Computed values

formula & space group & system & theory & result \\
\hline
InAuRa$_{2}$O$_{4}$ & P4/mmm, tetragonal & +1.5% biaxial strain parallel to (110) & HSE06 hybrid DFT & lowest optical phonon at the zone centre (negative if imaginary) 49.89 cm⁻¹ \\
ordered AlP$_{0.75}$Sb$_{0.25}$ & Amm2, orthorhombic & -1.2% uniaxial strain parallel to [100] & r2SCAN meta-GGA & lowest optical phonon at the zone centre (negative if imaginary) 67.46 cm⁻¹; mean lattice thermal conductivity at 300 K 38.03 W/(m K); mean lattice thermal conductivity at 300 K with a single isotope of each element 38.65 W/(m K) \\
MoOBr$_{2}$I$_{2}$ & C2/m, monoclinic & +1.5% biaxial strain parallel to (001) & DFT-LDA & lowest optical phonon at the zone centre (negative if imaginary) -50.32 cm⁻¹ \\
AlReNb$_{6}$ & Pm-3, cubic & - & GGA-PBEsol & lowest optical phonon at the zone centre (negative if imaginary) 120.9 cm⁻¹; electron-phonon coupling constant λ 0.485; electrons' mean free path at 300 K 4.442 nm \\
AsNO & Cc, monoclinic & cell parameters taken from PNO & r2SCAN meta-GGA & lowest optical phonon at the zone centre (negative if imaginary) 228.1 cm⁻¹ \\
NiRhLaP$_{2}$ & I-4m2, tetragonal & - & GGA-PBEsol & lowest optical phonon at the zone centre (negative if imaginary) 106.6 cm⁻¹; resistivity from phonons at 300 K (in the basal plane) 91.28 μΩ cm; resistivity from phonons at 300 K (along c) 29.45 μΩ cm; electron-phonon coupling constant λ 1.005; electrons' mean free path at 300 K 3.710 nm \\
Rb2LaBiS4 & P2/m & at 4 GPa & GGA-PBEsol & lowest optical phonon at the zone centre (negative if imaginary) 52.82 cm⁻¹ \\
KBiF6 & P312 & - & HSE06 hybrid DFT & lowest optical phonon at the zone centre (negative if imaginary) 40.32 cm⁻¹ \\
Zr2Te & P63/mmc & - & GGA-PBEsol & lowest optical phonon at the zone centre (negative if imaginary) 68.77 cm⁻¹ \\
GaPt$_{5}$P & P4/mmm, tetragonal & -4.5% axial strain along [110] at fixed cross-section & HSE06 hybrid DFT & lowest optical phonon at the zone centre (negative if imaginary) 65.23 cm⁻¹ \\
MoRbSO$_{6}$ & P312, trigonal & - & MACE-MPA-0 (machine-learned potential) & lowest optical phonon at the zone centre (negative if imaginary) 74.99 cm⁻¹ \\
ordered Ge$_{0.5}$SiSn$_{0.5}$C & I-4m2, tetragonal & - & DFT-LDA & lowest optical phonon at the zone centre (negative if imaginary) 119.4 cm⁻¹ \\